Calculated properties

HBr adsorbed on bare IrO2(110), coverage 0.83 per nm², reacted: split into Br (on Ir) and H (on O), 1 Br-H bond opened / RPBE (remark: the thin slab distorts) / minimum Br-Ir distance between adsorbate Br and surface Ir: 2.47 Å